Calculated properties

DFT-PBEsol run on Hf5Zr2C7 (space group I4/mmm), (001) biaxial strain, ε = -1% finished: cell volume per atom = 12 Å3/atom
DFT-PBE run on L12 NbZn3 finished: density = 7.895 g/cm³, average nearest-neighbor distance ⟨dNN⟩ = 2.780 Å, unit-cell edge length a = 3.932 Å, ⟨d⟩ from the Nb site to its 12 NNs = 2.780 Å [measured: a = 3.934 Å (cubic, ordered Cu3Au-type arrangement, X-ray powder diffraction)]
WC run on Pd2Ge (space group P6_3/mmc), under 5 GPa pressure finished: DOS near EF (about ±0.2 eV) = 0.488 states/eV per atom
PET-OMat-S (machine-learned potential) run on Bi2TiAlO6 (space group R3) finished: Voigt–Reuss–Hill shear modulus = 42.93 GPa, polycrystalline Young's modulus (Hill) = 113.9 GPa, C11 = 211.1 GPa, C12 = 119.9 GPa, C13 = 65.32 GPa, C33 = 124.3 GPa
DFT-PBEsol run on Ga2TeSe, two-dimensional (2D) nanosheet, uniaxial strain εxx = +4.5%, x ∥ shortest lattice vector (remark: doubtful) finished: conduction band minimum below the vacuum level = 4.7 eV
DFT-PBEsol run on Ni2Cu3 (space group R-3m) (remark: doubtful) finished: magnetic moment = 0.1 Bohr magnetons per atom
mBJ run on Ba3Sn2 (space group P4_32_12), -1.5% strain applied along the [001] axis finished: harmonic average of the effective mass of holes over crystal directions = 0.869 m_0
PET-OMat-S (machine-learned potential) run on AuCu4Al5 (space group C2/m) (remark: without LO-TO splitting) finished: highest phonon wavenumber at q = 0 (without LO–TO splitting) = 377 cm-1
PET-MAD-S 1.6 (machine-learned potential) run on HfTiSi2O8 (space group Pm), (001) biaxial strain, ε = -1% finished: cell volume per atom = 9 Å3/atom
DFT-PBEsol run on WRuO4 (space group Cmmm), (010) biaxial strain, ε = +2% finished: unit-cell edge length a = 6.893 Å, unit-cell parameter b = 6.778 Å, c-axis lattice parameter = 2.834 Å, density = 8.751 g/cm³, average nearest-neighbor distance ⟨dNN⟩ = 1.973 Å, smallest first-neighbour distance of ruthenium = 1.989 Å
DFT (LDA) run on chromium antimony trisulfide, two-dimensional (2D) nanosheet, biaxial in-plane strain ε = -2.4% finished: calculated bandgap = 0.0 eV
rev-vdW-DF2 run on In3Al3N5P (space group P3m1) finished: calculated bandgap = 0.0 eV
DFT-PBE run on SnGeSeTe (space group R3m) finished: cell volume per atom = 28 Å3/atom
DFT (LDA) run on Pb3MgS4 (space group R-3m) (remark: doubtful: the gap is so narrow that the bands may be inverted) finished: harmonic average of the effective mass of holes over crystal directions = 0.165 m_0
DFT-PBEsol run on MgZnIn4O8 (space group F-43m) finished: density = 6.285 g/cm³, average nearest-neighbor distance ⟨dNN⟩ = 2.070 Å, unit-cell edge length a = 8.944 Å, ⟨d⟩ from the In site to its 6 NNs = 2.185 Å
DFT-PBEsol run on 2H-SiC (space group P63mc), started as wurtzite (remark: doubtful: it includes the strain energy of another functional's geometry) finished: total-energy difference E − E_Imm2 = -358.6 meV per atom